1. Heusler FeCo2In (Fm-3m), +3% biaxial strain in the (001) plane: DFT (PBEsol) (remark: doubtful) density of states within about 0.2 eV of the Fermi level 0.386 states/eV per atom, spin polarisation near the Fermi level 10.69 %
2. hexagonal Hg₂La (P6/mmm): DFT (PBE) density of states within about 0.2 eV of the Fermi level 0.763 states/eV per atom, mean Fermi velocity 5.201 10⁵ m/s
3. CsCl-type ZnAg: DFT-LDA density of states within about 0.2 eV of the Fermi level 0.235 states/eV per atom, mean Fermi velocity 14.27 10⁵ m/s
4. SnGe (F222): r2SCAN meta-GGA density of states within about 0.2 eV of the Fermi level 0.412 states/eV per atom
5. orthorhombic NbTa₂C₃ (Immm), +1.8% shear deformation between [100] and [010]: r2SCAN meta-GGA density of states within about 0.2 eV of the Fermi level 0.304 states/eV per atom
6. tetragonal Al₃RhRu₄Ti₂ (P4mm): DFT (PBEsol) (remark: doubtful: the k-mesh, or the interpolation on it, may be too coarse) density of states within about 0.2 eV of the Fermi level 0.478 states/eV per atom
7. CsCl-type AlIr, at 8 gigapascals: DFT (PBE) density of states within about 0.2 eV of the Fermi level 0.230 states/eV per atom, mean Fermi velocity 3.967 10⁵ m/s
8. tetragonal Cu₂RhAl (P4/mmm): AM05 density of states within about 0.2 eV of the Fermi level 0.258 states/eV per atom, mean Fermi velocity 6.307 10⁵ m/s
9. Cu3Cd3P4 (P-43m): TPSS density of states within about 0.2 eV of the Fermi level 0.499 states/eV per atom
10. trigonal InAgSSe (P3m1), lattice fixed to that of AuInSSe: DFT-LDA (remark: doubtful: the k-mesh, or the interpolation on it, may be too coarse) density of states within about 0.2 eV of the Fermi level 0.278 states/eV per atom
11. trigonal PbSiCSn (P3m1): rSCAN density of states within about 0.2 eV of the Fermi level 0.285 states/eV per atom, mean Fermi velocity 8.356 10⁵ m/s
12. Pr2CuO4 (I4/mmm), -2% uniaxial strain along [100]: DFT (PBEsol) (remark: doubtful: the cells may be in different spin or electronic states, so their differences needn't come from the stated change) density of states within about 0.2 eV of the Fermi level 1.756 states/eV per atom
13. hexagonal YLu (P6̄m2): LDA (VWN) density of states within about 0.2 eV of the Fermi level 1.783 states/eV per atom, mean Fermi velocity 2.832 10⁵ m/s
14. MgZn (P-6m2), +1.5% biaxial strain in the (0001) plane, other dimensions held: r2SCAN meta-GGA density of states within about 0.2 eV of the Fermi level 0.289 states/eV per atom, mean Fermi velocity 11.37 10⁵ m/s, energy relative to the unstrained cell 2.800 meV/atom, mean in-plane stress, positive in tension 1.580 GPa
15. Ni4GeSi3 (R3): SCAN density of states within about 0.2 eV of the Fermi level 0.325 states/eV per atom
16. orthorhombic Si₂Mo₂CN (Cmmm): DFT (PBE) density of states within about 0.2 eV of the Fermi level 0.550 states/eV per atom
17. cubic CoMoSi (F4̄3m), biaxially strained by -1% in the (001) plane: DFT (PBEsol) density of states within about 0.2 eV of the Fermi level 1.360 states/eV per atom, mean Fermi velocity 1.897 10⁵ m/s, spin polarisation near the Fermi level 27.53 %, largest spin moment on one atom 0.278 μB, energy relative to the unstrained cell 3.215 meV/atom, mean in-plane stress, positive in tension -3.597 GPa
18. monoclinic Nb₃Hf₅ (Pm), at 15 gigapascals: DFT-LDA density of states within about 0.2 eV of the Fermi level 1.057 states/eV per atom
19. rhombohedral ordered Hf₀.₂₅Zr₀.₂₅Ti₀.₅N (R3m): DFT (PBE) density of states within about 0.2 eV of the Fermi level 0.355 states/eV per atom
20. TiSTe, sheet: r2SCAN meta-GGA (remark: doubtful) density of states within about 0.2 eV of the Fermi level 0.281 states/eV per atom
21. BiMnO2S (P4mm), on the lattice of BiCoO2S: AM05 density of states within about 0.2 eV of the Fermi level 0.167 states/eV per atom, spin polarisation near the Fermi level 99.57 %, largest spin moment on one atom 3.534 μB
22. tetragonal Al₄CuRh (P4/mmm): DFT-LDA density of states within about 0.2 eV of the Fermi level 0.457 states/eV per atom
23. ZrVN2 (P-6m2), at 7.5 GPa: WC density of states within about 0.2 eV of the Fermi level 0.467 states/eV per atom, mean Fermi velocity 3.175 10⁵ m/s
24. tetragonal TcOsO₆ (P4/mmm): DFT-LDA density of states within about 0.2 eV of the Fermi level 0.287 states/eV per atom